We ran DFT (r2SCAN) on La3CuPbS7 (lanthanum copper lead sulfide) in No. 173 and found that its E_f is -1.71 eV per atom.

We ran hybrid DFT (HSE06) on Mg4PtRh in Cmmm (remark: doubtful: it includes the strain energy of another functional's geometry) and found that its E_f is -0.64 eV per atom.

We ran DFT (r2SCAN) on Li3Ga intermetallic in No. 225 and found that its E_f is -0.23 eV per atom.

When Ta3B4 (tantalum boride) in No. 71 is calculated with DFT (LDA) (remark: doubtful: it includes the strain energy of another functional's geometry), the E_f is -0.82 eV per atom.

We ran DFT (r2SCAN) on NaGaGeO4 in No. 82 and found that its E_f is -2.00 eV per atom.

When ordered AlSe0.5S0.5 in No. 8 is calculated with PET-OMat-S+D3(BJ) (machine-learned potential), the E_f is -0.73 eV per atom.

We ran PET-OMat-S (machine-learned potential) on CoNi in P4/nmm and found that its E_f is 0.00 eV per atom.

When Pb2AsP in Amm2 is calculated with MS2 (remark: doubtful: it includes the strain energy of another functional's geometry), the E_f is 0.16 eV per atom.

We ran DFT-PBEsol on Pb2Cd3Se3Te2 in No. 160 and found that its E_f is -0.34 eV per atom.

We ran DFT (r2SCAN) on Mn5Ni intermetallic in No. 38 and found that its E_f is 0.44 eV per atom.

We ran r2SCAN+rVV10 on Sb4Se2S3 in C2/c (remark: doubtful: it includes the strain energy of another functional's geometry) and found that its E_f is -0.19 eV per atom.

We ran hybrid DFT (HSE06) on La4InSbSe2 in No. 10 and found that its E_f is -1.58 eV per atom.

When Ca2MgPt4Al3 intermetallic in No. 115 is calculated with DFT (r2SCAN), the E_f is -1.05 eV per atom.

When Cu5Ge (copper germanide) in No. 12 is calculated with DFT-PBEsol, the E_f is -0.02 eV per atom.

We ran DFT (LDA) on CsClF in No. 139 (remark: doubtful: it includes the strain energy of another functional's geometry) and found that its E_f is -2.08 eV per atom.

When YCoAl4 in Cmcm is calculated with DFT-PBEsol, the E_f is -0.53 eV per atom.

When SrNi2SiGe in No. 107 is calculated with TM, the E_f is -0.55 eV per atom.

When Ca3LaPd4 intermetallic in No. 123 is calculated with MACE-MPA-0 (machine-learned potential), the E_f is -0.72 eV per atom.

We ran OFR2 on ZnCu7 intermetallic in No. 225 and found that its E_f is -0.03 eV per atom.

We ran DFT (r2SCAN) on BaMn3O4 in Cmmm (remark: doubtful: it includes the strain energy of another functional's geometry) and found that its E_f is -2.01 eV per atom.

We ran SOGGA on Ti5CrSn2O (titanium chromium tin oxide) in No. 8 (remark: doubtful: it includes the strain energy of another functional's geometry) and found that its E_f is -0.85 eV per atom.

When Mn3Ni intermetallic in No. 223 is calculated with DFT-PBEsol, the E_f is 0.01 eV per atom.

When Y2Fe17C3 (yttrium iron carbide) in No. 166 is calculated with DFT-PBE, the E_f is -0.09 eV per atom.

When LiTaF6 (lithium tantalum fluoride) in No. 132 is calculated with DFT (r2SCAN), the E_f is -3.42 eV per atom.